Calculations on RhPtZn3Sn2 (P63/mmc) with DFT-r2SCAN yield a resistivity × MFP, worst axis of 19.7 ×10⁻¹⁶ Ω m².
With DFT-r2SCAN, we obtain for La₃Ga₂Sn₂ (Immm) a density of electronic states at εF of 0.48 per eV per atom.